{"compound": "TaRuP", "space_group": "No. 216", "method": "r2SCAN", "mean electron effective mass [m_e]": 0.30}
{"compound": "KCdSb", "space_group": "No. 194", "method": "TM", "mean electron effective mass [m_e]": 0.04}
{"compound": "AgBi3O6", "space_group": "No. 10", "method": "HSE03", "mean electron effective mass [m_e]": 1.00}
{"compound": "Sr2GeI6", "space_group": "No. 166", "method": "optPBE-vdW", "mean electron effective mass [m_e]": 0.42}
{"compound": "Na2SrPbBr6", "space_group": "No. 146", "method": "WC", "mean electron effective mass [m_e]": 1.36}
{"compound": "Zn2HfO4", "space_group": "No. 74", "method": "r2SCAN+rVV10", "mean electron effective mass [m_e]": 0.32}
{"compound": "BeZn4Se4Te", "space_group": "Cm", "method": "HSE06", "mean electron effective mass [m_e]": 0.15}
{"compound": "Ca2SrO3", "space_group": "No. 164", "method": "r2SCAN", "mean electron effective mass [m_e]": 0.55}